[r2SCAN meta-GGA] ordered CdSe0.25S0.75 (space group Pmn21, #31): formation enthalpy = -0.80 eV per atom
[r2SCAN+rVV10] Ge3Te2Se (space group P3m1, #156): formation enthalpy = -0.08 eV per atom
[r2SCAN meta-GGA] CuGePSe (space group R3m, #160): formation enthalpy = -0.20 eV per atom
[r2SCAN meta-GGA] CaAgSi2 (space group P21/m, #11): formation enthalpy = -0.33 eV per atom
[r2SCAN meta-GGA] Ni2PtSi (space group I4/mcm, #140): formation enthalpy = -0.49 eV per atom
[r2SCAN+rVV10] ordered Ba3Sb0.5P1.5 (space group I-42d, #122): formation enthalpy = -1.24 eV per atom
[DFT (PBEsol)] Cr2B (space group Fddd): formation enthalpy = -0.42 eV per atom
[r2SCAN+rVV10] BaB2S4 (space group Cc, #9): formation enthalpy = -1.17 eV per atom
[r2SCAN meta-GGA] YCuAl (space group P-62m): formation enthalpy = -0.49 eV per atom
[r2SCAN+rVV10] zincblende GaAs: formation enthalpy = -0.44 eV per atom; vs expt.: formation enthalpy = -71 kJ/mol (298 K)
[r2SCAN+rVV10] ScTe4 (space group P4/mcc, #124): formation enthalpy = -0.65 eV per atom
[r2SCAN meta-GGA] LaTaN3 (space group P21/c): formation enthalpy = -1.37 eV per atom
[r2SCAN meta-GGA] Pr2InH2 (space group I4/mmm, #139): formation enthalpy = -0.71 eV per atom
[r2SCAN+rVV10] Ti5CuBi3 (space group P63/mcm, #193): formation enthalpy = -0.25 eV per atom
[r2SCAN meta-GGA] InPO4 (space group P6222): formation enthalpy = -2.08 eV per atom
[r2SCAN meta-GGA] ZnIn2SnO6 (space group Ibca, #73): formation enthalpy = -1.78 eV per atom
[r2SCAN meta-GGA] chalcopyrite ZnGeP2 (space group I-42d): formation enthalpy = -0.29 eV per atom; vs expt.: formation enthalpy = -96.7 kJ/mol
[r2SCAN meta-GGA] LaYO3 (space group Ibca, #73): formation enthalpy = -3.75 eV per atom
[r2SCAN meta-GGA] GdZnSbO (space group P4/nmm, #129): formation enthalpy = -1.84 eV per atom
[r2SCAN meta-GGA] Ti2NbAl5 (space group I4/mmm, #139): formation enthalpy = -0.43 eV per atom
[r2SCAN meta-GGA] MgNi2P (space group Pnma, #62): formation enthalpy = -0.58 eV per atom
[r2SCAN meta-GGA] MgGeP2 (space group I-42d): formation enthalpy = -0.40 eV per atom
[r2SCAN meta-GGA] SrCa2Au (space group Pnma, #62): formation enthalpy = -0.47 eV per atom
[r2SCAN meta-GGA] Mn3FeCo4 (space group P4/mmm, #123): formation enthalpy = -0.16 eV per atom